DFT results

We ran HISS on Zr2Ti2GeSi (P4mm) (+1% biaxial strain in the (001) plane) (remark: without LO-TO splitting) and found that its highest Γ-point phonon frequency is 352 1/cm.

When monoclinic GaAlIn₃Sc₃N₈ (P2/m) is calculated with PET-OMat-S (machine-learned potential), the G_Hill is 94.87 GPa, the E_VRH is 241.9 GPa, the ω_max(Γ) of the simulation cell is 616.3 1/cm, the enthalpy of mixing ΔH_mix from the P2/m end members Sc₃In₃Ga₂N₈ and Sc₃In₃Al₂N₈ is -0.488 meV/atom, the ν_VRH is 0.275 and the vL (polycrystal) is 7.028 km/s.

We ran r²SCAN on tetragonal Pd₂CuV (I4̄m2) and found that its formation energy is -0.19 eV per atom.

When cubic PtAgSb (F4̄3m) is calculated with HSE, the volume is 20.9 Å3/atom.

We ran GGA-PBEsol on BiAlTe3 (P21/m) and found that its volume is 31.0 Å3/atom.

In the lab, unstrained MnPd (CuAuI type, P4/mmm) shows an ordered moment of 4.4 μB (for Mn, 298 K, neutron diffraction). We ran LDA on L10 MnPd (P4/mmm) (+2% uniaxial strain along [001]) and found that its density of electronic states g(E) within roughly 0.4 eV on either side of the Fermi level is 0.539 states/eV per atom and its largest atomic spin magnetic moment is 3.590 μB.

When rhombohedral ScKSe₂ (R3̄m) (lattice fixed to that of KScS₂) is calculated with MS1, the calculated VBM–CBM gap is 1.66 eV.

We ran r²SCAN on monoclinic ZnAuNi₂ (C2/m) and found that its volume is 12.8 Å3/atom.

When tetragonal Al₅AgPd₄ (P4/mmm) is calculated with LDA (VWN), the density of electronic states g(E) within roughly 0.2 eV on either side of the Fermi level is 0.294 states/eV per atom.

We ran r²SCAN+D4 on tetragonal CuPS₃ (P4₂/mnm) (+3.6% uniaxial deformation along [001]) (remark: without LO-TO splitting) and found that its highest Γ-point phonon frequency is 568 1/cm.

We ran HSE on Co4AsP3SeS3 (R3) and found that its volume is 13.7 Å3/atom.

When cubic RuMoTi₂ (Fm3̄m) is calculated with GGA-PBEsol, the volume is 14.6 Å3/atom.